| formula | space group | system | functional | remark | result |
|---|---|---|---|---|---|
| InGaZnO4 | P2/m | Al on Ga's site next to interstitial F, Ga and Zn ordered in rows, charge -1, atom: F with 1 Al at 1.82 Å, 2 Zn at 2.00 Å and 2 O at 2.27 Å, part of the defect | PBEsol ΔSCF on r2SCAN geometries | such values missed their lab check, which had only other elements | core-level F 1s binding-energy shift (relative to F on O's site at charge +1) -1.58 eV |
| HCHO on unpassivated, bare Ir(111) | - | coverage 0.98 per nm², intact | r2SCAN+rVV10 | at best metastable, as a reacted form is lower in r2SCAN+rVV10 | shortest bond from adsorbate O to surface Ir 2.15 Å; shortest bond from adsorbate C to surface Ir 2.08 Å; largest change in C-O bond length on adsorption 0.219 Å; largest change in C-H bond length on adsorption -0.017 Å |
| indium gallium oxide (amorphous, 1 In per 1 Ga) | - | O atom (neighbours Ga at 1.87 Å (which has 4 O), In at 2.19 Å (5 O), In at 2.26 Å (4 O), In at 2.65 Å (6 O); 3.09 Å from the defect) at an O vacancy (charge +1; the missing O was bonded to 2 In and 1 Ga; nearest metals Ga at 1.7 Å, In at 1.9 Å, In at 2.7 Å, Ga at 3.1 Å and Ga at 3.3 Å) | HSE06 on r2SCAN geometries | a learned potential made the glass; this form is never the stable one in HSE06 | net s spin on the atom (in its PAW sphere) 0.008 electrons; net p spin on the atom (in its PAW sphere) 0.090 electrons |
| t-ZrO2 (112) slab in vacuum (P42/nmc, 8 cation layers) | - | indexed on a 3.6 × 3.6 × 5.2 Å cell, with 3 × (O added as a peroxide) on each face per 37 Å² cell | r2SCAN+rVV10 | not checked against measurements | surface energy (mean of both faces, relative to the crystal and free O2 at 0 K) 2.23 J/m2; energy relative to the bulk monoclinic (P21/c) phase and free O2 at 0 K 704.3 meV per cation; energy of the crystal that it was cut from relative to the bulk monoclinic (P21/c) phase 60.9 meV per cation; energy change from the bare film (per O added as a peroxide, taking up O2, negative if favorable) 0.222 eV; magnitude of the difference between its faces' vacuum levels 0.00 eV; change in ionisation energy from the bare film (from the bulk band edge, mean of both faces) 2.45 eV |
| bare TiN (100) substrate | - | C atom (bonded to H, C and N; 3.0 Å above the adsorbate-free surface's top heavy atom) of intact adsorbed imidazole, coverage 0.86 per nm² | r2SCAN ΔSCF on r2SCAN+rVV10 geometries | not checked against measurements | initial-state part of the C 1s shift (relative to C bonded to H, C and N in gaseous imidazole, 1.37 and 1.37 Å from its heavy neighbours, after adding the adsorbate-free surface's work function) 1.19 eV |
| aluminum nitride | - | Co on the Al site, neutral, 4 unpaired electrons, 1e20 defects/cm³ | HSE06 (partly with r2SCAN force constants) + T-matrix and Boltzmann transport | the same calculation in r2SCAN missed its lab check; leaves out scattering by the defect's spin or reorientation | lattice thermal conductivity at 300 K (perpendicular to c) 175 W/(m K); lattice thermal conductivity at 300 K (along c) 173 W/(m K) |
| Al3Ni2 | P-3m1 | anti-site disordering, long-range order parameter 0.90, where 1 is ordered and 0 random, atoms at rest, averaged over directions | PBEsol + Kubo-Greenwood | not checked against measurements | residual resistivity 39.5 μΩ cm |
| the aqueous cleavage of the Si-O bond of SiF2-O in the ring SiF2O(SiH2O)3 (a cluster model of SiO2) by HF with H3O⁺ | - | 3 further explicit waters, etchant at 1 mol/L, its parts already together, associative path | ωB97M-V/SMD//B3LYP-D4 | this method missed its lab check | gas-phase electronic part of the Gibbs energy barrier at 25 °C 32.4 kJ/mol; continuum solvation part of the Gibbs energy barrier at 25 °C -56.6 kJ/mol; zero-point part of the Gibbs energy barrier at 25 °C 16.0 kJ/mol; thermal enthalpy part of the Gibbs energy barrier at 25 °C -2.0 kJ/mol; entropic (-TΔS) part of the Gibbs energy barrier at 25 °C 63.2 kJ/mol |
| zinc-blende ZnS(110), with one H2S for each top Zn, a third of them split into SH and H | - | Si atom (in C3H9Si; bonded to 3 C, and to S of the surface) of the adsorbed product of the step S-H* + SiMe3(NMe2) → S-SiMe3* + HNMe2, coverage 0.82 per nm² | HSE06 ΔSCF on r2SCAN+rVV10 geometries | its lab check passed, but had no case like this; the surface is metastable, as it has a lower form; the product may have lower forms | core-level Si 2p3/2 binding energy (from the vacuum level of the adsorbate-free surface, calibrated to one measured line) 105.94 eV |
| Y/Mo co-substituted anatase TiO2 with 2 Y and 1 Mo on the Ti sublattice per 8 f.u. | - | lowest arrangement found, stress-free | r2SCAN+rVV10 | this method missed its lab check; the anatase cell is partly reconstructed; these methods wrongly put other TiO2 phases below rutile | energy relative to the rutile phase -67.2 meV per formula unit |
| GaN (wurtzite), Sc content 12.5% of cation sites | - | stress-free, one quasi-random Ga42Sc6N48 cell | r2SCAN+rVV10 | - | mean Born effective charge of Ga (perpendicular to c) 2.66 e; mean Born effective charge of Ga (along c) 2.78 e; mean Born effective charge of Sc (perpendicular to c) 3.00 e; mean Born effective charge of Sc (along c) 3.26 e; mean Born effective charge of N (perpendicular to c) -2.70 e; mean Born effective charge of N (along c) -2.84 e |
| the aqueous cleavage of the Ge-Si bond of GeH(SiH3)(OH)-SiH3 (a cluster model of SiGe) by F⁻ | - | 3 further explicit waters, etchant at 1 mol/L, direct path with no adduct | PBE0-D3(BJ)/SMD//B3LYP-D4 | this method missed its lab check; no saddle was found, so a constrained structure stands in for it | Gibbs energy of the first transition state relative to the separated reactants (Ge-F forms and Ge-Si breaks, 25 °C) 139.0 kJ/mol |
| W | Im-3m | free-standing 0.67 nm thick (110) film, 3 atomic layers, with 7 H atoms/nm² adsorbed in an ordered layer on the top face, 300 K, current along [001] | PBEsol on rescaled r2SCAN geometries | not checked against measurements | ballistic conductance per width 9.69 G₀/nm; ballistic conductance per cross-sectional area 1.12 ×10¹⁵ S/m²; ratio to the bulk's ballistic conductance per area 1.13; ratio to the bulk's conductivity (at the same constant relaxation time) 0.798; ratio to the clean film's ballistic conductance (along the same crystal direction) 0.780 |
| aqueous cleavage of the Si-N bond of SiH2(NH2)-NHSiH3 (a cluster model of hydrogen-rich nitride or polysilazane) by F⁻ | - | 3 further explicit waters, etchant at 1 mol/L, associative path | r2SCAN-D4/SMD//B3LYP-D4 | this method missed its lab check; the change with temperature is unreliable; ωB97M-V's Si-N barriers are far below those from measured etch rates | log10 of the Eyring rate per bond in s⁻¹ (80 °C, 1 mol/L of etchant) 2.4 |
| N vacancy in the interfacial region of pseudomorphic Al0.25Ga0.75N on GaN(0001) | - | 6.2 Å into the GaN from interface 2, the N face, (000-1), of GaN against Al0.25Ga0.75N, at a site bonded to 4 Ga, Fermi level at the VBM of GaN, against N2 molecules | HSE06 | one site in one model; not checked against measurements | formation energy (charge +3) 0.18 eV; formation energy (charge +2) 0.67 eV; formation energy (charge +1) 1.08 eV; formation energy (charge 0) 4.18 eV; formation energy (charge -1) 7.35 eV |
| ordered Hf0.5Zr0.5O2 | Pc | F on the O site neighboring an interstitial H atom, an ordered alloy, in its lowest form at each charge | HSE06 | the pair may not be bound; it may have changed its form; not checked against measurements | transition level above the valence band top at -2% biaxial strain in the (001) plane (+2/0) 3.739 eV |